Q: What does rev-vdW-DF2 give for the reaction of adsorbed IrCl(CO)3 with adsorbed AlH2 to form adsorbed Ir(CO)3 and AlH2Cl on Ir(111) (remark: this method puts whole depositions too far uphill; a bond is so stretched that an adsorbate may be little more than its pieces)?
A: The reaction energy for separately adsorbed reactants and products is -1.23 eV.

Task: estimate the optB88-vdW//r2SCAN+rVV10 result for the reaction [C5H14NSi]* + HfCp(OMe)3 → OMe* + [C5H14NSi]Hf(C5H5)(OMe)2* (HfCp(OMe)3 = (cyclopentadienyl)trimethoxohafnium) at a full inhibitor layer of (dimethylamino)trimethylsilane (bound by SiMe3(NMe2) → SiC5H14N* + ½ H2; 1.9 per nm²) on clean (0001) facet of Ru (1.57 nm² surface unit cell) (remark: not checked against measurements).
Answer: reaction energy to the adsorbed products, relative to the separated reactants 0.55 eV

Task: estimate the HSE06-D3(BJ)//r2SCAN+rVV10 result for the reaction Ru(tmm)(CO)3 → Ru(tmm)(CO)2* + CO (Ru(tmm)(CO)3 = tricarbonyl(trimethylenemethane)ruthenium) at a full inhibitor layer of butylphosphonic acid (bound by BuPO3H2 + OH* → PC4H10O3* + H2O; 3.3 per nm²), less one molecule per cell, on non-crystalline HfO2 with 6.7 surface OH groups per square nanometer (1.19 nm² surface unit cell) (remark: not checked against measurements; one patch of a glass that a learned potential made).
Answer: reaction energy to the adsorbed products, relative to the separated reactants 0.85 eV and ΔEr for non-interacting reactants going to non-interacting products 0.96 eV

Task: estimate the RPBE//rev-vdW-DF2 result for the reaction MoO(C2H5)F3* + H* → MoOF3* + C2H6* on Mo(110) (remark: this method puts whole depositions too far uphill).
Answer: reaction energy for separately adsorbed reactants and products -0.48 eV

Task: estimate the RPBE//rev-vdW-DF2 result for the reaction Ni(iPr-dad)2* → Ni(iPr-dad)* + iPr-dad* on Al/Ni-terminated NiAl(110) (iPr-dad: 1,4-diisopropyl-1,4-diazabutadiene) (remark: this method puts whole depositions too far uphill).
Answer: reaction energy for separately adsorbed reactants and products -0.82 eV

Task: estimate the optB88-vdW//r2SCAN+rVV10 result for the reaction [C7H17NO2Si]H* + Ru(EtCp)2 → [C7H17NO2Si]Ru(EtCp)* + EtCpH (Ru(EtCp)2 = bis(ethylcyclopentadienyl)ruthenium) at a full inhibitor layer of (3-aminopropyl)triethoxysilane (bound by APTES + H* → SiC7H18NO2* + C2H6O; 1.4 per nm²), less one molecule per cell, on non-crystalline SiO2 with 4.1 surface OH groups per square nanometer (1.45 nm² surface unit cell) (remark: not checked against measurements; one patch of a glass that a learned potential made; other bonds change too; the separated products may be too high; the slab has a lower form).
Answer: ΔEr for non-interacting reactants going to non-interacting products 2.31 eV

Task: estimate the optB88-vdW//rev-vdW-DF2 result for the reaction of adsorbed Al(CH3)3Cl with adsorbed RhCl2 to form adsorbed Al(CH3)2Cl and Rh(CH3)Cl2 on Rh(111) (remark: this method puts whole depositions too far uphill; a pose with a barely broken bond is lower).
Answer: reaction energy for separately adsorbed reactants and products -0.92 eV

Task: estimate the HSE06-D3(BJ)//r2SCAN+rVV10 result for the etch step (*Ge)SiCl3 + *Ge-Cl → *Ge-*Ge + SiCl4(g) (SiCl4 leaving, with a neighbour's Cl; once the site has reacted with 2 Cl2; Ge in place of three of the site's Si neighbours) on mono-Cl-terminated Si(100)-(2×1) (one Cl bonded to each dimer atom) (surface unit cell of 1.18 nm²) (remark: not checked against measurements; includes the strain of a crowded layer; other bonds change too).
Answer: energy of reaction to the adsorbed products, desorption energy not included -1.04 eV